When Ca2Pd3Si2 (space group C2/m) is calculated with DFT (r2SCAN), the ħω_p is 3.52 eV, the rms band velocity at the Fermi level is 5.94 ×10⁵ m/s, the resistivity–mean free path product (ρλ) is 25.7 ×10⁻¹⁶ Ω m², the ħω_p,min is 1.10 eV, the largest principal value of ωp is 5.30 eV and the ρλ product along the best axis is 12.0 ×10⁻¹⁶ Ω m².

When CaHfPt (space group P4/nmm, #129) is calculated with DFT (r2SCAN), the energy width ΔE of the hyperbolic window is 0.00 eV and the average interband contribution to Im(ε) in the 800–2500 nm range is 15.

We ran DFT (r2SCAN) on Mo2Co (space group I4/mcm) and found that its electric field gradient (EFG) Vzz at molybdenum nuclei is -2.66 ×10²¹ V/m², its electric field gradient asymmetry η at the molybdenum nucleus is 0.84, its magnitude of e²qQ/h at the Mo site is 1.41 MHz, its highest pure quadrupole resonance frequency of molybdenum is 0.384 MHz, its electric field gradient (EFG) Vzz at cobalt nuclei is 1.02 ×10²¹ V/m² and its electric field gradient asymmetry η at the cobalt nucleus is 0.00.

When K2NaTcO4 (space group I-4) is calculated with DFT (r2SCAN), the calculated band gap is 0.75 eV.

We ran r2SCAN+rVV10 on RbLuMgTe₃ (space group P2₁/m, #11) and found that its formation enthalpy is -1.36 eV atom⁻¹.

We ran DFT (r2SCAN) on Sc₂BiS (space group R3m, #160) and found that its mean Bader basin volume V_Bader of Sc is 12.2 Å^3, its mean Bader basin volume V_Bader of Bi is 36.5 Å^3 and its mean Bader basin volume V_Bader of S is 26.4 Å^3.

We ran DFT (r2SCAN) on Mn2N (space group C2/m) and found that its first-neighbor distance r(Mn–N) is 1.97 angstrom.

When CaVSi2O6 (space group C2/c) is calculated with r2SCAN+U, the splitting between the top valence band and the next same-spin band is 0.00 eV.

When Ba₂BiAlO₆ (space group R3̄m, #166) is calculated with DFT (r2SCAN), the first-neighbor distance r(Al–O) is 1.94 angstrom, the first-neighbor distance r(Bi–O) is 2.06 angstrom and the first-neighbor distance r(Ba–O) is 2.87 angstrom.

When C12H12Cl2N2O3 (space group P-1) is calculated with r2SCAN+rVV10, the number of electrons in occupied 2p states per N atom is 3.2, the centroid of the occupied N 2p PDOS (E_VBM = 0) is -5.71 eV, the number of electrons in occupied 3p states per Cl atom is 5.1 and the centroid of the occupied Cl 3p PDOS (E_VBM = 0) is -3.19 eV.

When Tl₃Tb₂YS₆ (space group C2/m, #12) is calculated with r2SCAN+rVV10, the electron band mass is 1.00 m₀.

We ran DFT (r2SCAN) on HfNiGe₂ (space group P4/nmm, #129) and found that its real part of the dielectric function at 633 nm is -5.0 and its imaginary part of the relative permittivity at 633 nm is 19.

We ran hybrid DFT (HSE06) on KBaPuO₄ (space group I4mm, #107) and found that its calculated min. direct gap is 3.14 eV.

We ran DFT (r2SCAN) on Pd₇Pt₂In₃ (space group Fmmm, #69) and found that its calculated electronic band gap Eg with SOC included is 0.00 eV.

We ran DFT (r2SCAN) on La₂MgGa₃ (space group Fmmm, #69) and found that its La 5d PDOS at EF (states/eV/La atom) is 1.11, its La 4f PDOS at EF (states/eV/La atom) is 0.073, its Ga 4s PDOS at EF (states/eV/Ga atom) is 0.012 and its Ga 4p PDOS at EF (states/eV/Ga atom) is 0.36.

We ran DFT (r2SCAN) on NdCu₄Au (space group F4̄3m, #216) and found that its CIELAB lightness L* is 78, its CIELAB a* is -6, its color parameter b* is -1 and its chroma in the CIE L*a*b* colour space is 6.